[vdW-DF-C09] Heusler MnCo₂Ge, Ni_Co, 6.25% Ni doping (remark: doubtful: the average over energy may be far from the value at the Fermi level itself, and can even change the other way): spin polarisation near the Fermi level = 36.59 %
[DFT (PBE)] palladium (Pd), slab model of the (001) surface, thickness of about 14 Å, with substitution of the outermost Pd by Cu: spin polarisation near the Fermi level = -25.52 %
[DFT-LDA] CoAgAl₂(110) (P4/mmm, no. 123), 4.1 Å slab (remark: doubtful): spin polarisation near the Fermi level = -14.71 %
[DFT (PBEsol)] VSnO4 (Cmmm), neutral O vacancy (next to 1 Sn and 2 V), 24-atom cell: spin polarisation near the Fermi level = 95.32 %, net spin moment of the cell = 5.992 μB, largest spin moment on one atom = 1.428 μB
[DFT (PBE)] MnCuInAl(110) (P4mm, no. 99), 6.3 Å slab (remark: doubtful): spin polarisation near the Fermi level = -46.17 %
[DFT (PBEsol)] rutile chromium dioxide(001), 7.2 Å slab (remark: doubtful: the average over energy may be far from the value at the Fermi level itself, and can even change the other way): spin polarisation near the Fermi level = 86.49 %
[DFT (r2SCAN)] EuZn₂PAs(112̄0) (P3m1, no. 156), 6.1 Å slab: spin polarisation near the Fermi level = 97.66 %, largest spin moment on one atom = 6.575 μB
[DFT (PBEsol)] MgCuAl₄O₈ (F4̄3m, no. 216), V_O⁰ (next to 3 Al and 1 Mg), 28-atom simulation cell (remark: doubtful): spin polarisation near the Fermi level = -23.54 %, net spin moment of the cell = 0.504 μB
[DFT (PBEsol)] CeRuPO(100) (P4/nmm, no. 129), 7.9 Å slab: spin polarisation near the Fermi level = 58.55 %, largest spin moment on one atom = 0.455 μB
[DFT (PBEsol)] RuNiCu₃(110) (I4mm, no. 107), 3.6 Å slab: spin polarisation near the Fermi level = -8.78 %
[DFT (PBE)] FeCoP (Pnma, no. 62): spin polarisation near the Fermi level = -42.21 %, largest spin moment on one atom = 1.608 μB
[DFT (PBEsol)] RhCo₂(001) (Immm, no. 71), 15.4 Å slab: spin polarisation near the Fermi level = -41.44 %, largest spin moment on one atom = 1.933 μB
[DFT-LDA] Co₂FeAl (Fm3̄m, no. 225), Ga_Fe, substitution level 1/8 (remark: doubtful: the average over energy may be far from the value at the Fermi level itself, and can even change the other way): spin polarisation near the Fermi level = -12.52 %
[DFT (r2SCAN)] L11 NiCu, Ni_Cu⁰, 32-atom simulation cell (remark: doubtful: the cells may be in different spin or electronic states, so their differences needn't come from the stated change): spin polarisation near the Fermi level = -51.06 %, net spin moment of the cell = 7.022 μB, largest spin moment on one atom = 0.656 μB
[DFT (PBE)] RhCoAl2 (P4/mmm), (110) surface, 8.3 Å film (remark: doubtful): spin polarisation near the Fermi level = -10.27 %
[DFT (PBE)] bcc iron(111) (Im3̄m, no. 229), 4.1 Å slab: spin polarisation near the Fermi level = -36.17 %, largest spin moment on one atom = 2.850 μB